Simulation summary

## isolated In adatom on Cu(111)
r2SCAN+rVV10 results
shortest interatomic distance to Cu at the top of the lowest hopping barrier: 2.63 Å
height above the topmost atom of the clean surface at the saddle point of the lowest-barrier hop: 2.25 Å
Bader charge at the saddle point of the lowest-barrier hop: 0.41 e
magnitude of the adatom's Hirshfeld magnetic moment (spin only) at the easiest hop's transition state: 0.00 Bohr magnetons